Simulation summary

According to transition-state theory on r2SCAN+rVV10 (no better than guessing on published processes), the initial uptake of bis(acetylacetonato)dioxomolybdenum with no inhibitor on bare Mo(110) versus amorphous Si₃N₄ with surface densities of 4.3 nm⁻² NH₂ and 4.3 nm⁻² NH (precursor pressure of 10 Pa) (remark: this method missed its lab check on sticking probabilities; first steps on ideal surfaces, not a film's selectivity; one patch of a glass that a learned potential made; the slab has a lower form; this approach missed its lab check on selectivity; uptake on Mo(110) may be too high; uptake on Si3N4 may be too low) has a log10(R_Mo(110)/R_Si₃N₄) for uptake at 150 °C of 1.2, a log10(R_Mo(110)/R_Si₃N₄) for uptake at 250 °C of 2.2 and a log10(R_Mo(110)/R_Si₃N₄) for uptake at 350 °C of 3.0.